{"formula": "the gas-phase dissociative electron attachment e⁻ + NbO(OH)2 → NbO(OH) + OH⁻", "xc": "PBE0-D3(BJ)//ωB97X-D3(BJ)", "remark": "not checked against measurements", "reaction threshold energy from thermochemistry at 0 K [eV]": 3.62}
{"formula": "vacuum-separated ZrO2 (111) slab containing 5 cation layers and constructed from the monoclinic structure (space group P21/c)", "case": "with 1 HF taken up on each face per 49 Å² cell", "xc": "r2SCAN+rVV10", "remark": "not checked against measurements", "vertical distance from cation layer 1 to cation layer 2, counted from the surface and averaged over the upper and lower faces [Å]": 2.845, "vertical distance from cation layer 2 to cation layer 3, counted from the surface and averaged over the upper and lower faces [Å]": 2.850}
{"formula": "reaction Mo(C6H6)2* → Mo(cyclo[CCHCHCHCHCH])(C6H6)* + H* on Mo(110) precovered with 11.4 O per nm²", "case": "1.75 nm² cell", "xc": "r2SCAN+rVV10//rev-vdW-DF2", "remark": "the same calculation in rev-vdW-DF2 missed its lab check on clean surfaces' barriers; includes a transfer of charge that depends on the cell, and is probably overstated; the layer has a lower arrangement that the search missed; the barrier may be too high, as the path starts above the reactants' lowest state; the layer rearranges into a higher form than its reference, and a lower one may exist", "reaction barrier measured from the adsorbed reactant [eV]": 1.24}
{"formula": "amorphous InGaZnO_x (In/Ga/Zn molar ratio 3/1/1)", "case": "O atom (bonded to 2 In and 1 Ga; 3.70 Å from the defect) at interstitial H (charge -1; as a hydroxyl; nearest metals In at 2.7 Å, In at 2.7 Å, In at 2.9 Å, In at 3.0 Å and Ga at 3.0 Å)", "xc": "HSE06 on r2SCAN geometries", "remark": "such values missed their lab check; a learned potential made the glass; metals trap two of the electrons, and in HSE06 such forms are almost never as stable as charge +1", "¹⁷O C_Q [MHz]": 5.62}